a free-standing (112) film of 8 cation layers cut from tetragonal (P42/nmc) ZrO2, indexed on a 3.6 × 3.6 × 5.2 Å cell, with 1 HCl taken up on each face per 37 Å² cell
functional: r²SCAN+rVV10
remark: not checked against measurements; it may have no barrier to the lower form; sensitive to the arrangement of H; only metastable; the k-mesh can miss a band edge
electron affinity χ referenced to the bulk CBM on the side with the higher vacuum level: 4.28 eV
bulk-referenced electron affinity (lower-vacuum-level side): 4.04 eV

slab model of the orthorhombic Pca21 HfO₂ (110) surface (free-standing, 3 cation layers), c as the polar axis, unpassivated
functional: r²SCAN+rVV10
remark: not checked against measurements; it may have no barrier to the lower form; only metastable; the k-mesh can miss a band edge
mean electron affinity χ of the two faces, referenced to the bulk conduction band minimum: 0.94 eV